First-principles data

monolayer SnS in the SnS-type structure, at -2% strain along the armchair axis with the other axis held, relaxed from a polar start by GGA-PBEsol (remark: not checked against measurements; it has no polar well) -> lattice constant along the armchair axis 4.006 Å, lattice constant along the zigzag axis 4.045 Å, thickness between its outer atomic planes 2.88 Å, polar displacement of the metals along the armchair axis 0.004 Å, 2D stress along the armchair axis (positive if tensile) -0.61 N/m, 2D stress along the zigzag axis (positive if tensile) -0.38 N/m
monolayer GeS in the SnS structure, at +4% biaxial strain, relaxed from a polar start by r²SCAN (remark: not checked against measurements) -> lattice constant along the armchair axis 4.878 Å, lattice constant along the zigzag axis 3.677 Å, thickness between its outer atomic planes 2.57 Å, polar displacement of the metals along the armchair axis 0.859 Å, in-plane 2D polarization 531 pC/m, effective charge of a metal atom over its polar displacement 3.5 e
an SnS-type monolayer of SnTe, at -2% biaxial strain, relaxed from a polar start by r²SCAN (remark: not checked against measurements) -> lattice constant along the armchair axis 4.596 Å, lattice constant along the zigzag axis 4.415 Å, thickness between its outer atomic planes 3.08 Å, polar displacement of the metals along the armchair axis 0.192 Å, in-plane 2D polarization 215 pC/m, effective charge of a metal atom over its polar displacement 7.1 e
monolayer GeSe in the SnS structure, at +1% biaxial strain, relaxed from a polar start by GGA-PBEsol (remark: not checked against measurements) -> lattice constant along the armchair axis 4.111 Å, lattice constant along the zigzag axis 3.983 Å, thickness between its outer atomic planes 2.62 Å, polar displacement of the metals along the armchair axis 0.280 Å, in-plane 2D polarization 300 pC/m, effective charge of a metal atom over its polar displacement 5.5 e
an SnS-type monolayer of SnSe, at -4% biaxial strain, relaxed from a polar start by r²SCAN (remark: not checked against measurements) -> lattice constant along the armchair axis 4.424 Å, lattice constant along the zigzag axis 3.992 Å, thickness between its outer atomic planes 3.12 Å, polar displacement of the metals along the armchair axis 0.323 Å, in-plane 2D polarization 307 pC/m, effective charge of a metal atom over its polar displacement 5.2 e